## La2FeGa2Ge4 (I4/mmm, no. 139)
r2SCAN results
electrons per atom (filled shells, La 5d): 2.3
band centre from the Fermi level (filled shells, La 5d): -3.28 eV
electrons per atom (filled shells, La 4f): 0.2
band centre from the Fermi level (filled shells, La 4f): -1.56 eV
electrons per atom (filled shells, Fe 3d): 6.7
band centre from the Fermi level (filled shells, Fe 3d): -2.90 eV

## Cm6ZrO12 (R-3, no. 148)
r2SCAN results
electrons per atom (filled shells, O 2p): 4.8
band centre from the Fermi level (filled shells, O 2p): -3.00 eV

## BaAu4In2 (I4/mcm, no. 140)
r2SCAN results
electrons per atom (filled shells, Ba 5p): 6.0
band centre from the Fermi level (filled shells, Ba 5p): -14.14 eV
electrons per atom (filled shells, Au 5d): 9.7
band centre from the Fermi level (filled shells, Au 5d): -4.67 eV
electrons per atom (filled shells, In 5s): 1.4
band centre from the Fermi level (filled shells, In 5s): -5.81 eV

## TiMnPtGa (F-43m, no. 216)
r2SCAN results
electrons per atom (filled shells, Ti 3d): 2.9
band centre from the Fermi level (filled shells, Ti 3d): -2.47 eV
electrons per atom (filled shells, Mn 3d): 5.7
band centre from the Fermi level (filled shells, Mn 3d): -2.66 eV
electrons per atom (filled shells, Pt 5d): 8.9
band centre from the Fermi level (filled shells, Pt 5d): -4.67 eV